{"compound": "one adsorbed cobalt atom at a step with a triangular microfacet (B type) on the (0001) surface of titanium", "method": "transition-state theory on PBEsol", "remark": "the same calculation in r2SCAN+rVV10 missed its lab check on barriers", "rate per path of descending the step by a hop (25 °C) [s⁻¹]": 2.5e-10, "rate per path of descending the step by a hop (100 °C) [s⁻¹]": 6.6e-06, "rate per path of descending the step by a hop (250 °C) [s⁻¹]": 0.72, "rate per path of descending the step by a hop (400 °C) [s⁻¹]": 450}
{"compound": "MgZnO2 (Pmc21) with Nb on 12.5% of the Mg sites (2.6×10²¹ cm⁻³)", "system": "ordered alloy, periodic array of neutral dopants, at the undoped r2SCAN lattice, no spin-orbit coupling", "method": "r2SCAN", "remark": "not checked against measurements", "mean energy of the lowest majority-spin Nb d level in the conduction band (above the valence band edge) [eV]": 3.35, "bottom of the lowest majority-spin Nb d level in the conduction band (above the valence band edge) [eV]": 3.27, "top of the lowest majority-spin Nb d level in the conduction band (above the valence band edge) [eV]": 3.46, "filling of the lowest majority-spin Nb d level in the conduction band [%]": 100, "share on Nb of the lowest majority-spin Nb d level in the conduction band [%]": 78}
{"compound": "Mg/W co-substituted rutile TiO2 (1 Mg and 1 W per 16 f.u., each replacing one Ti)", "system": "lowest-total-energy arrangement found, relaxed lattice and positions, Fmm2, b ≥ a in ideal rutile axes, uniform single domain at 0 K, cell held fixed", "method": "PBEsol", "remark": "the same calculation in r2SCAN+rVV10 missed its lab check; a very soft mode makes the permittivity uncertain along one axis; functionals disagree over twofold along one direction; functionals disagree on how polar it is; the cell is polar, so this may be a frozen ferroelectric's response; undoped rutile TiO2 comes out much too soft", "mean static permittivity": 600, "static permittivity along a": 590, "static permittivity along b": 590, "static permittivity along c": 610}
{"compound": "diamond-cubic Ge", "system": "S-Sn pair (S_Ge–Sn_Ge), minimum-energy configuration at every charge state", "method": "DD-r2SCAN", "transition level above valence band (+2/+1) [eV]": 0.16, "pressure coefficient of the transition level's height above the valence band (+2/+1) [meV/GPa]": 8, "pressure coefficient of the transition level's depth below the conduction band (+2/+1) [meV/GPa]": 40}
{"compound": "α-cristobalite SiO2(101) with 4.9 single silanols per nm²", "system": "band of the bend of OH bonded to Si and Zr (mixed with the Si-O stretch of OH bonded to Si; one mode per cell) at the reacting site before the step Zr-O-H* + Hf(NMe2)4 → Zr-O-Hf(NMe2)3* + HNMe2 (earlier: ZrCl4 binds at O-H and loses Cl as HCl, then H2O replaces the grafted group's Cl with OH, releasing HCl (three times)), 1.6 nm² cell", "method": "PBEsol", "remark": "not checked against measurements", "infrared intensity (per cell, field normal to the surface) [km/mol]": 38}
{"compound": "reaction Zr(MeCp)* → Zr(cyclo[C(CH3)CHCCHCH])* + H* on Al-terminated D023-ZrAl3(110)", "method": "harmonic transition-state theory on RPBE//rev-vdW-DF2", "log10 of the forward rate constant in s⁻¹ (200 °C)": -6.2, "log10 of the forward rate constant in s⁻¹ (300 °C)": -2.9, "log10 of the forward rate constant in s⁻¹ (400 °C)": -0.6, "log10 of the backward rate constant in s⁻¹ (300 °C, per site at unit coverages)": 2.7}
{"compound": "GaN(10-10):OH,H (one OH per top Ga, one H per top N) with 6.1 OH nm⁻² → F", "system": "reaction OH(surface) + 1/2 F2(g) → F(surface) + 1/2 O2(g) + 1/2 H2(g), 0.99 nm^2 surface supercell", "method": "rev-vdW-DF2//r2SCAN+rVV10", "remark": "not checked against measurements", "mean reaction energy (from zero up to this coverage) [eV]": -0.51}
{"compound": "complex between the products Al(CH2)(CH3)2 and OH of the gas-phase Al(CH3)3 + O abstraction reaction", "system": "triplet multiplicity", "method": "ωB97X-D3(BJ)", "C-H distance (bond that the reaction breaks) [Å]": 3.27, "C-H Mayer bond order (bond that the reaction breaks)": 0.00, "O-H distance (bond that the reaction forms) [Å]": 0.96, "O-H Mayer bond order (bond that the reaction forms)": 0.94}